Computed values

Crystal  System  Functional  d$_{min}$(Ge–Ge) [angstrom]  Longest Ge-Ge bond distance [angstrom]  Length of the Ge-Zr bond to the adsorbed species [angstrom]
bare Ge(100) p(2×2) surface with tilted dimers  surface Ge atom (bonded to 3 Ge, and to Zr of the adsorbate; 0.2 Å below the adsorbate-free surface's top heavy atom; one of 2 alike) beside intact adsorbed Zr(NMe2)4, adsorbed at a surface density of 0.78 × 10¹⁴ per cm²  r2SCAN+rVV10  2.47  2.54  3.11